CaAg2SnF8 (P2/m) was studied in r2SCAN shifted to the HSE06 gap, where its direct optical absorption onset E_onset at 1 μm⁻¹ equals 3.99 eV, its theoretical absorption edge offset above Eg equals 0.76 eV, its direct optical absorption onset E_onset at 10 μm⁻¹ equals 7.03 eV, its α_direct at λ = 589 nm equals 0.00 per μm and its ideal solar cell efficiency for a 0.5 μm thick absorber with direct absorption only equals 0.5 %.
Within r2SCAN+U shifted to the HSE06 gap, K2MnBr2F2 (I4/mmm, tetragonal) is found to have a direct optical absorption onset E_onset at 1 μm⁻¹ of 5.77 eV, a theoretical absorption edge offset above Eg of 0.57 eV, a direct optical absorption onset E_onset at 10 μm⁻¹ of 6.41 eV, an α_direct at λ = 589 nm of 0.00 per μm and an ideal solar cell efficiency for a 0.5 μm thick absorber with direct absorption only of 0.0 %.
Li2ZnSnO4 (Pc, monoclinic) was studied in r2SCAN shifted to the HSE06 gap, where its direct optical absorption onset E_onset at 1 μm⁻¹ equals 3.70 eV, its theoretical absorption edge offset above Eg equals 0.01 eV, its direct optical absorption onset E_onset at 10 μm⁻¹ equals 4.15 eV, its α_direct at λ = 589 nm equals 0.00 per μm and its ideal solar cell efficiency for a 0.5 μm thick absorber with direct absorption only equals 0.5 %.
Within r2SCAN shifted to the HSE06 gap, Rb2ScSi4O10F (I4/m, tetragonal) is found to have a direct optical absorption onset E_onset at 1 μm⁻¹ of 7.35 eV, a theoretical absorption edge offset above Eg of 0.74 eV, a direct optical absorption onset E_onset at 10 μm⁻¹ of 7.65 eV, an α_direct at λ = 589 nm of 0.00 per μm and an ideal solar cell efficiency for a 0.5 μm thick absorber with direct absorption only of 0.0 %.
Within r2SCAN+U shifted to the HSE06 gap, mawbyite (PbFe2(AsO4)2(OH)2) is found to have a direct optical absorption onset E_onset at 1 μm⁻¹ of 3.39 eV, a theoretical absorption edge offset above Eg of 0.17 eV, a direct optical absorption onset E_onset at 10 μm⁻¹ of 3.62 eV, an α_direct at λ = 589 nm of 0.00 per μm and an ideal solar cell efficiency for a 0.5 μm thick absorber with direct absorption only of 1.7 %.
C12H9NO4S2 (P-1, triclinic) was studied in r2SCAN+rVV10 shifted to the HSE06 gap, where its direct optical absorption onset E_onset at 1 μm⁻¹ equals 4.70 eV, its theoretical absorption edge offset above Eg equals 0.14 eV, its direct optical absorption onset E_onset at 10 μm⁻¹ equals 4.79 eV, its α_direct at λ = 589 nm equals 0.00 per μm and its ideal solar cell efficiency for a 0.5 μm thick absorber with direct absorption only equals 0.0 %.
Within r2SCAN shifted to the HSE06 gap, RbTmO2 (R-3m) (remark: 4f levels left out) is found to have a direct optical absorption onset E_onset at 1 μm⁻¹ of 5.39 eV, a theoretical absorption edge offset above Eg of 0.23 eV, a direct optical absorption onset E_onset at 10 μm⁻¹ of 5.68 eV, an α_direct at λ = 589 nm of 0.00 per μm and an ideal solar cell efficiency for a 0.5 μm thick absorber with direct absorption only of 0.0 %.
Within r2SCAN+rVV10 shifted to the HSE06 gap, TlNdMgCl6 (P-31c, trigonal) (remark: 4f levels left out) is found to have a direct optical absorption onset E_onset at 1 μm⁻¹ of 5.37 eV, a theoretical absorption edge offset above Eg of 0.33 eV, a direct optical absorption onset E_onset at 10 μm⁻¹ of 5.54 eV, an α_direct at λ = 589 nm of 0.00 per μm and an ideal solar cell efficiency for a 0.5 μm thick absorber with direct absorption only of 0.0 %.
ordered Rb2Se0.8S0.2 (I4/m, tetragonal) was studied in r2SCAN+rVV10 shifted to the HSE06 gap, where its direct optical absorption onset E_onset at 1 μm⁻¹ equals 3.11 eV, its theoretical absorption edge offset above Eg equals 0.35 eV, its direct optical absorption onset E_onset at 10 μm⁻¹ equals 3.68 eV, its α_direct at λ = 589 nm equals 0.00 per μm and its ideal solar cell efficiency for a 0.5 μm thick absorber with direct absorption only equals 3.1 %.
FrYSe2 (R-3m, rhombohedral) was studied in r2SCAN+rVV10 shifted to the HSE06 gap, where its direct optical absorption onset E_onset at 1 μm⁻¹ equals 3.14 eV, its theoretical absorption edge offset above Eg equals 0.53 eV, its direct optical absorption onset E_onset at 10 μm⁻¹ equals 3.31 eV, its α_direct at λ = 589 nm equals 0.00 per μm and its ideal solar cell efficiency for a 0.5 μm thick absorber with direct absorption only equals 2.8 %.
Within r2SCAN+rVV10 shifted to the HSE06 gap, C6H6BNO4 (P21/c) is found to have a direct optical absorption onset E_onset at 1 μm⁻¹ of 3.51 eV, a theoretical absorption edge offset above Eg of 0.06 eV, a direct optical absorption onset E_onset at 10 μm⁻¹ of 3.71 eV, an α_direct at λ = 589 nm of 0.00 per μm and an ideal solar cell efficiency for a 0.5 μm thick absorber with direct absorption only of 1.2 %.
RbCuBeSe2 (Cmme, orthorhombic) was studied in r2SCAN shifted to the HSE06 gap, where its direct optical absorption onset E_onset at 1 μm⁻¹ equals 3.16 eV, its theoretical absorption edge offset above Eg equals 0.30 eV, its direct optical absorption onset E_onset at 10 μm⁻¹ equals 3.43 eV, its α_direct at λ = 589 nm equals 0.00 per μm and its ideal solar cell efficiency for a 0.5 μm thick absorber with direct absorption only equals 3.4 %.
Within r2SCAN+rVV10 shifted to the HSE06 gap, CsTbS2 (P6_3/mmc, hexagonal) (remark: 4f levels left out) is found to have a direct optical absorption onset E_onset at 1 μm⁻¹ of 3.70 eV, a theoretical absorption edge offset above Eg of 0.63 eV, a direct optical absorption onset E_onset at 10 μm⁻¹ of 3.86 eV, an α_direct at λ = 589 nm of 0.00 per μm and an ideal solar cell efficiency for a 0.5 μm thick absorber with direct absorption only of 0.4 %.
C4H6K2MoO11 (P21) was studied in r2SCAN+U+rVV10 shifted to the HSE06 gap, where its direct optical absorption onset E_onset at 1 μm⁻¹ equals 4.54 eV, its theoretical absorption edge offset above Eg equals 0.01 eV, its direct optical absorption onset E_onset at 10 μm⁻¹ equals 4.56 eV, its α_direct at λ = 589 nm equals 0.00 per μm and its ideal solar cell efficiency for a 0.5 μm thick absorber with direct absorption only equals 0.0 %.
NaSb3F10 (P6_3, hexagonal) was studied in r2SCAN shifted to the HSE06 gap, where its direct optical absorption onset E_onset at 1 μm⁻¹ equals 6.40 eV, its theoretical absorption edge offset above Eg equals 0.07 eV, its direct optical absorption onset E_onset at 10 μm⁻¹ equals 6.49 eV, its α_direct at λ = 589 nm equals 0.00 per μm and its ideal solar cell efficiency for a 0.5 μm thick absorber with direct absorption only equals 0.0 %.
Within r2SCAN+rVV10 shifted to the HSE06 gap, Rb2PaI2Br4 (I4/mmm, tetragonal) is found to have a direct optical absorption onset E_onset at 1 μm⁻¹ of 4.37 eV, a theoretical absorption edge offset above Eg of 1.05 eV, a direct optical absorption onset E_onset at 10 μm⁻¹ of 5.73 eV, an α_direct at λ = 589 nm of 0.00 per μm and an ideal solar cell efficiency for a 0.5 μm thick absorber with direct absorption only of 0.0 %.
Li2MnV(PO4)2 (P2_1/m, monoclinic) was studied in r2SCAN+U shifted to the HSE06 gap, where its direct optical absorption onset E_onset at 1 μm⁻¹ equals 4.34 eV, its theoretical absorption edge offset above Eg equals 0.55 eV, its direct optical absorption onset E_onset at 10 μm⁻¹ equals 7.55 eV, its α_direct at λ = 589 nm equals 0.00 per μm and its ideal solar cell efficiency for a 0.5 μm thick absorber with direct absorption only equals 0.0 %.
Within r2SCAN shifted to the HSE06 gap, ordered Na1.5Li0.5SnO3 (C2/m, monoclinic) is found to have a direct optical absorption onset E_onset at 1 μm⁻¹ of 4.84 eV, a theoretical absorption edge offset above Eg of 0.25 eV, a direct optical absorption onset E_onset at 10 μm⁻¹ of 5.28 eV, an α_direct at λ = 589 nm of 0.00 per μm and an ideal solar cell efficiency for a 0.5 μm thick absorber with direct absorption only of 0.0 %.
Within r2SCAN shifted to the HSE06 gap, Ra2GeF8 (C2/m, monoclinic) is found to have a direct optical absorption onset E_onset at 1 μm⁻¹ of 8.26 eV, a theoretical absorption edge offset above Eg of 0.27 eV, a direct optical absorption onset E_onset at 10 μm⁻¹ of 9.28 eV, an α_direct at λ = 589 nm of 0.00 per μm and an ideal solar cell efficiency for a 0.5 μm thick absorber with direct absorption only of 0.0 %.
Within r2SCAN+U shifted to the HSE06 gap, Rb3Co(NO3)Cl4 (Pnma, orthorhombic) is found to have a direct optical absorption onset E_onset at 1 μm⁻¹ of 5.10 eV, a theoretical absorption edge offset above Eg of 0.26 eV, a direct optical absorption onset E_onset at 10 μm⁻¹ of 5.22 eV, an α_direct at λ = 589 nm of 0.00 per μm and an ideal solar cell efficiency for a 0.5 μm thick absorber with direct absorption only of 0.0 %.
C18H26N4NiO4 (P-1, triclinic) was studied in r2SCAN+rVV10 shifted to the HSE06 gap, where its direct optical absorption onset E_onset at 1 μm⁻¹ equals 4.92 eV, its theoretical absorption edge offset above Eg equals 0.45 eV, its direct optical absorption onset E_onset at 10 μm⁻¹ equals 4.98 eV, its α_direct at λ = 589 nm equals 0.00 per μm and its ideal solar cell efficiency for a 0.5 μm thick absorber with direct absorption only equals 0.0 %.
C10H10F6N2Ti (Ibam, orthorhombic) was studied in r2SCAN+rVV10 shifted to the HSE06 gap, where its direct optical absorption onset E_onset at 1 μm⁻¹ equals 4.54 eV, its theoretical absorption edge offset above Eg equals 0.00 eV, its direct optical absorption onset E_onset at 10 μm⁻¹ equals 4.54 eV, its α_direct at λ = 589 nm equals 0.00 per μm and its ideal solar cell efficiency for a 0.5 μm thick absorber with direct absorption only equals 0.0 %.
Within r2SCAN shifted to the HSE06 gap, Na3Y2AcS6 (C2/m, monoclinic) is found to have a direct optical absorption onset E_onset at 1 μm⁻¹ of 3.90 eV, a theoretical absorption edge offset above Eg of 0.47 eV, a direct optical absorption onset E_onset at 10 μm⁻¹ of 4.09 eV, an α_direct at λ = 589 nm of 0.00 per μm and an ideal solar cell efficiency for a 0.5 μm thick absorber with direct absorption only of 0.2 %.
Within r2SCAN+rVV10 shifted to the HSE06 gap, BaHgPaBr6 (P-31c, trigonal) is found to have a direct optical absorption onset E_onset at 1 μm⁻¹ of 3.60 eV, a theoretical absorption edge offset above Eg of 0.85 eV, a direct optical absorption onset E_onset at 10 μm⁻¹ of 4.16 eV, an α_direct at λ = 589 nm of 0.00 per μm and an ideal solar cell efficiency for a 0.5 μm thick absorber with direct absorption only of 1.1 %.
Within r2SCAN shifted to the HSE06 gap, Ag2Ta2O3F6 (P2_12_12_1, orthorhombic) is found to have a direct optical absorption onset E_onset at 1 μm⁻¹ of 4.83 eV, a theoretical absorption edge offset above Eg of 0.01 eV, a direct optical absorption onset E_onset at 10 μm⁻¹ of 4.91 eV, an α_direct at λ = 589 nm of 0.00 per μm and an ideal solar cell efficiency for a 0.5 μm thick absorber with direct absorption only of 0.0 %.
Within r2SCAN+U shifted to the HSE06 gap, Ba6Co7F26 (Cm) is found to have a direct optical absorption onset E_onset at 1 μm⁻¹ of 6.22 eV, a theoretical absorption edge offset above Eg of 1.46 eV, a direct optical absorption onset E_onset at 10 μm⁻¹ of 7.43 eV, an α_direct at λ = 589 nm of 0.00 per μm and an ideal solar cell efficiency for a 0.5 μm thick absorber with direct absorption only of 0.0 %.
Within r2SCAN shifted to the HSE06 gap, AgGaO(SO4) (C2/c, monoclinic) is found to have a direct optical absorption onset E_onset at 1 μm⁻¹ of 4.91 eV, a theoretical absorption edge offset above Eg of 0.98 eV, a direct optical absorption onset E_onset at 10 μm⁻¹ of 6.74 eV, an α_direct at λ = 589 nm of 0.00 per μm and an ideal solar cell efficiency for a 0.5 μm thick absorber with direct absorption only of 0.0 %.
Within r2SCAN+U shifted to the HSE06 gap, In2CrF6 (P-1, triclinic) is found to have a direct optical absorption onset E_onset at 1 μm⁻¹ of 2.93 eV, a theoretical absorption edge offset above Eg of 0.09 eV, a direct optical absorption onset E_onset at 10 μm⁻¹ of 4.91 eV, an α_direct at λ = 589 nm of 0.00 per μm and an ideal solar cell efficiency for a 0.5 μm thick absorber with direct absorption only of 5.2 %.
Within r2SCAN shifted to the HSE06 gap, BaAu2(SO4)4 (C2/m, monoclinic) is found to have a direct optical absorption onset E_onset at 1 μm⁻¹ of 3.84 eV, a theoretical absorption edge offset above Eg of 0.27 eV, a direct optical absorption onset E_onset at 10 μm⁻¹ of 4.11 eV, an α_direct at λ = 589 nm of 0.00 per μm and an ideal solar cell efficiency for a 0.5 μm thick absorber with direct absorption only of 0.2 %.
ordered Rb2AuI0.5Cl0.5 (P2/m, monoclinic) was studied in r2SCAN+rVV10 shifted to the HSE06 gap, where its direct optical absorption onset E_onset at 1 μm⁻¹ equals 3.40 eV, its theoretical absorption edge offset above Eg equals 0.12 eV, its direct optical absorption onset E_onset at 10 μm⁻¹ equals 3.61 eV, its α_direct at λ = 589 nm equals 0.00 per μm and its ideal solar cell efficiency for a 0.5 μm thick absorber with direct absorption only equals 1.8 %.
Ba2ThP2N6 (R-3m, rhombohedral) was studied in r2SCAN shifted to the HSE06 gap, where its direct optical absorption onset E_onset at 1 μm⁻¹ equals 3.81 eV, its theoretical absorption edge offset above Eg equals 1.04 eV, its direct optical absorption onset E_onset at 10 μm⁻¹ equals 4.49 eV, its α_direct at λ = 589 nm equals 0.00 per μm and its ideal solar cell efficiency for a 0.5 μm thick absorber with direct absorption only equals 0.8 %.
Within r2SCAN shifted to the HSE06 gap, SrHgZnF6 (P-31c, trigonal) is found to have a direct optical absorption onset E_onset at 1 μm⁻¹ of 5.50 eV, a theoretical absorption edge offset above Eg of 0.57 eV, a direct optical absorption onset E_onset at 10 μm⁻¹ of 6.84 eV, an α_direct at λ = 589 nm of 0.00 per μm and an ideal solar cell efficiency for a 0.5 μm thick absorber with direct absorption only of 0.0 %.